Q: What does r²SCAN+rVV10 + transition-state theory with a kT/h prefactor give for a regular Si–O bond near the SiO2/4H-SiC interface on the polar faces, model 4 (1.4 Å into the amorphous SiO2 from interface 1, the Si face, (0001), of 4H-SiC against SiO2, total charge 0, reaction: Si-O + H2O → Si-OH + H-O) (remark: one path at one site in one model; not checked against measurements)?
A: The base-10 logarithm of the zero-point-corrected forward rate in s⁻¹ at 125 °C is -3.7, the base-10 logarithm of the zero-point-corrected forward rate in s⁻¹ at 400 °C is 3.3, the log10 kr (s⁻¹, ZPE-corrected, T = 125 °C) is 6.6 and the log10 kr (s⁻¹, ZPE-corrected, T = 400 °C) is 9.4.

Q: What does HISS + transition-state theory with a kT/h prefactor give for a near-interface Si dangling bond backed by three N, Si3N4 on the polar faces of Al0.25Ga0.75N (1.0 Å into the amorphous Si3N4 from interface 2, the N face, (000-1), of Al0.25Ga0.75N against Si3N4, total charge 0, reaction: Si-H + H2O → Si-OH + H2) (remark: one path at one site in one model; not checked against measurements)?
A: The base-10 logarithm of the zero-point-corrected forward rate in s⁻¹ at 125 °C is -9.8, the base-10 logarithm of the zero-point-corrected forward rate in s⁻¹ at 400 °C is -0.3, the log10 kr (s⁻¹, ZPE-corrected, T = 125 °C) is -7.2 and the log10 kr (s⁻¹, ZPE-corrected, T = 400 °C) is 1.3.

Task: estimate the HISS + transition-state theory with a kT/h prefactor result for a regular arsenic-arsenic bond near the interface of Al2O3 with the arsenic-terminated (001) face of GaAs (1.0 Å into the GaAs from interface 1, the upper As-terminated (001) face of GaAs against Al2O3, total charge 0, reaction: As-As + NH3 → As-NH2 + H-As) (remark: one path at one site in one model; not checked against measurements).
Answer: base-10 logarithm of the zero-point-corrected forward rate in s⁻¹ at 125 °C -14.9 and base-10 logarithm of the zero-point-corrected forward rate in s⁻¹ at 400 °C -3.3

Q: What does HSE06 + transition-state theory with a kT/h prefactor give for Si dangling bond with two Si and one O back bonds near the Si(001)/HfSiO4 interface (0.6 Å into the Si from interface 2, the lower (001) face of Si against HfSiO4, total charge 0, reaction: Si-Cl + H2O → Si-OH + HCl) (remark: one path at one site in one model; the molecule starts bonded to another atom; more than one step, with one saddle converged; not checked against measurements)?
A: The base-10 logarithm of the zero-point-corrected forward rate in s⁻¹ at 125 °C is -5.7 and the base-10 logarithm of the zero-point-corrected forward rate in s⁻¹ at 400 °C is 2.1.

Task: estimate the r²SCAN+rVV10 + transition-state theory with a kT/h prefactor result for an O dangling bond (backed by three Hf) near the interface of amorphous HfO2 on monolayer MoS2 (1.4 Å into the amorphous HfO2 from interface 2, total charge 0, reaction: O-H + H′2 → O-H′ + HH′) (remark: one path at one site in one model; more than one step, with one saddle converged; not checked against measurements).
Answer: base-10 logarithm of the zero-point-corrected forward rate in s⁻¹ at 125 °C 0.9, base-10 logarithm of the zero-point-corrected forward rate in s⁻¹ at 400 °C 6.1, log10 kr (s⁻¹, ZPE-corrected, T = 125 °C) 0.9 and log10 kr (s⁻¹, ZPE-corrected, T = 400 °C) 6.1

Task: estimate the r²SCAN+rVV10 + transition-state theory with a kT/h prefactor result for a near-interface V_O at Si(001)/SiO2, interface model 2 (1.4 Å into the Si from interface 1, total charge 0, reaction: Si-Si + H2S → Si-SH + H-Si) (remark: one path at one site in one model; may include a change elsewhere in the stack; not checked against measurements).
Answer: base-10 logarithm of the zero-point-corrected forward rate in s⁻¹ at 125 °C 0.4, base-10 logarithm of the zero-point-corrected forward rate in s⁻¹ at 400 °C 5.8, log10 kr (s⁻¹, ZPE-corrected, T = 125 °C) -6.5 and log10 kr (s⁻¹, ZPE-corrected, T = 400 °C) 1.6

Task: estimate the HSE06+D3(BJ) + transition-state theory with a kT/h prefactor result for an O dangling bond (one Si back-bond) near the a-SiO2/1L-MoS2 interface (2.4 Å into the amorphous SiO2 from interface 2, total charge 0, reaction: O-H → bare O + H on a nearby anion) (remark: one path at one site in one model; an end point may not be fully relaxed; not checked against measurements).
Answer: base-10 logarithm of the zero-point-corrected forward rate in s⁻¹ at 125 °C -16.9 and base-10 logarithm of the zero-point-corrected forward rate in s⁻¹ at 400 °C -4.5

Q: What does HISS + transition-state theory with a kT/h prefactor give for an unsaturated bond on a Si atom bonded to three other Si atoms, close to the interface of HfO2 on Si(001) (0.7 Å into the Si from interface 2, the lower (001) face of Si against HfO2, total charge 0, reaction: Si-H + H2O → Si-OH + H2) (remark: one path at one site in one model; an end point may not be fully relaxed; more than one step, with one saddle converged; not checked against measurements)?
A: The base-10 logarithm of the zero-point-corrected forward rate in s⁻¹ at 125 °C is 2.3 and the base-10 logarithm of the zero-point-corrected forward rate in s⁻¹ at 400 °C is 6.9.

Task: estimate the r²SCAN + transition-state theory with a kT/h prefactor result for a regular Zr-O bond in the interfacial region of orthorhombic Hf0.5Zr0.5O2(100) on amorphous SiO2 (0.6 Å into the orthorhombic Hf0.5Zr0.5O2 from interface 1, total charge 0, reaction: Zr-O + H2O → Zr-OH + H-O) (remark: one path at one site in one model; a route with other bond changes is lower; not checked against measurements).
Answer: base-10 logarithm of the zero-point-corrected forward rate in s⁻¹ at 125 °C 10.9, base-10 logarithm of the zero-point-corrected forward rate in s⁻¹ at 400 °C 12.0, log10 kr (s⁻¹, ZPE-corrected, T = 125 °C) 5.9 and log10 kr (s⁻¹, ZPE-corrected, T = 400 °C) 9.0

Task: estimate the r²SCAN + transition-state theory with a kT/h prefactor result for a threefold-coordinated N with a dangling bond (bonded to three Ga) near the Al2O3/GaN(0001) interface (1.0 Å into the GaN from interface 2, the N face, (000-1), of GaN against Al2O3, total charge 0, reaction: N-H → bare N + H on a nearby anion) (remark: one path at one site in one model; not checked against measurements).
Answer: base-10 logarithm of the zero-point-corrected forward rate in s⁻¹ at 125 °C -5.4 and base-10 logarithm of the zero-point-corrected forward rate in s⁻¹ at 400 °C 2.3

Task: estimate the r²SCAN+rVV10 + transition-state theory with a kT/h prefactor result for a regular Si-Si bond near the interface of SiO2 on Si0.75Ge0.25(001) strained to Si (1.5 Å into the Si0.75Ge0.25 from interface 1, total charge 0, reaction: Si-Si + H2 → Si-H + H-Si) (remark: one path at one site in one model; not checked against measurements).
Answer: base-10 logarithm of the zero-point-corrected forward rate in s⁻¹ at 125 °C 1.0, base-10 logarithm of the zero-point-corrected forward rate in s⁻¹ at 400 °C 6.1, log10 kr (s⁻¹, ZPE-corrected, T = 125 °C) -3.3 and log10 kr (s⁻¹, ZPE-corrected, T = 400 °C) 3.5

Q: What does r²SCAN + transition-state theory with a kT/h prefactor give for V_O near the SiO2/Si0.5Ge0.5(001) interface, Si0.5Ge0.5 strained to Si (0.9 Å into the Si0.5Ge0.5 from interface 1, total charge 0, reaction: Si-Si + HF → Si-F + H-Si) (remark: one path at one site in one model; the reactants have a lower arrangement; not checked against measurements)?
A: The base-10 logarithm of the zero-point-corrected forward rate in s⁻¹ at 125 °C is 4.4 and the base-10 logarithm of the zero-point-corrected forward rate in s⁻¹ at 400 °C is 8.1.

Task: estimate the r²SCAN+rVV10 + transition-state theory with a kT/h prefactor result for a near-interface Ge dangling bond with two Si and one Ge back-bonds at SiO2 on strain-relaxed Si0.25Ge0.75(001) (0.9 Å into the Si0.25Ge0.75 from interface 1, total charge 0, reaction: Ge-H + H2O → Ge-OH + H2) (remark: one path at one site in one model; an end point may not be fully relaxed; the reactants have a lower arrangement; not checked against measurements).
Answer: base-10 logarithm of the zero-point-corrected forward rate in s⁻¹ at 125 °C -8.7 and base-10 logarithm of the zero-point-corrected forward rate in s⁻¹ at 400 °C 0.3

Task: estimate the r²SCAN+rVV10 + transition-state theory with a kT/h prefactor result for a Ge dangling bond back-bonded to three O atoms near the GeO2/Ge(001) interface (3.7 Å into the amorphous GeO2 from interface 2, total charge 0, reaction: Ge-H + NH3 → Ge-NH2 + H2) (remark: one path at one site in one model; the bonds that change differ from those named; more than one step, with one saddle converged; not checked against measurements).
Answer: base-10 logarithm of the zero-point-corrected forward rate in s⁻¹ at 125 °C -1.8 and base-10 logarithm of the zero-point-corrected forward rate in s⁻¹ at 400 °C 4.4

Task: estimate the r²SCAN + transition-state theory with a kT/h prefactor result for a near-interface Ga dangling bond backed by three N, SiO2 on the polar faces of Al0.25Ga0.75N (0.6 Å into the Al0.25Ga0.75N from interface 1, the metal face, (0001), of Al0.25Ga0.75N against SiO2, total charge 0, reaction: among the atoms of Ga-H + HF, a step that breaks Ga-H and O-H and forms Al-F, Ga-O, Ga-O and H-H) (remark: one path at one site in one model; a more direct path may be much lower; may include a change elsewhere in the stack; more than one step, with one saddle converged; not checked against measurements).
Answer: base-10 logarithm of the zero-point-corrected forward rate in s⁻¹ at 125 °C 4.0, base-10 logarithm of the zero-point-corrected forward rate in s⁻¹ at 400 °C 7.9, log10 kr (s⁻¹, ZPE-corrected, T = 125 °C) 9.1 and log10 kr (s⁻¹, ZPE-corrected, T = 400 °C) 10.9

Q: What does HSE06 + transition-state theory with a kT/h prefactor give for an O vacancy near the (0001)-oriented 4H-SiC/Al2O3 interface (3.4 Å into the amorphous Al2O3 from interface 1, the Si face, (0001), of 4H-SiC against Al2O3, total charge +1, reaction: H in the O vacancy → the vacancy + H on a nearby anion) (remark: one path at one site in one model; may include a change elsewhere in the stack; more than one step, with one saddle converged; not checked against measurements)?
A: The base-10 logarithm of the zero-point-corrected forward rate in s⁻¹ at 125 °C is -22.1 and the base-10 logarithm of the zero-point-corrected forward rate in s⁻¹ at 400 °C is -7.6.